At the DFT (r2SCAN) level, a silicon vacancy close to the Si(001)/Si4O5N2 interface (0.6 Å into the Si from interface 2, at a site bonded to 2 O + 2 Si) (remark: one site in one model; a metastable level in HSE06; a nearby site is lower; a lower state of another sort isn't counted; the defect moves or rebonds away from this site; includes a wider rearrangement of the stack; its rebonding leaves an atom further out short of a bond; the same calculation in HSE06 missed its lab check) shows a transition level above valence band of Si (-1/-2) of 0.76 eV.

At the optB88-vdW on rev-vdW-DF2 geometries level, an ordered monolayer of the carboxylic acid C13H10O2 (R-COOH → RCOO* + ½ H2, R = biphenyl-4-yl) on (111) face of bare aluminum (3.63 molecules per nm², 1 per cell) (remark: this kind of calculation missed its lab check; such changes were mostly too negative; noisy by about 0.05 eV; a thicker slab binds a little more weakly) shows a change in work function on coating of -1.19 eV.

At the r2SCAN on r2SCAN+rVV10 geometries level, a surface Hf atom (bonded to 6 O, and to O of the adsorbate; 1.7 Å below the adsorbate-free surface's top heavy atom; one of 3 alike) beside intact adsorbed dicobalt hexacarbonyl tert-butylacetylene on hydroxylated (-111) surface of monoclinic HfO2 with 2.3 terminal and 2.3 bridging OH groups per nm² (coverage 0.76 per nm²) (remark: less sure, as electrons probably drifted into a level that the hole pulls down) shows a Bader charge of Hf (with the core hole, counting its charge) of 2.81 e.

According to rev-vdW-DF2, Ru(hfac)2(CO)2 adsorbed on Ru(0001) precovered with 15.7 Zn per nm² (1.59 nm² cell, hfac: hexafluoroacetylacetonate) has a net Bader charge on the adsorbate of -0.13 e, a work function change on adsorption of -0.01 eV and a highest harmonic wavenumber of the adsorbate of 3160 cm-1.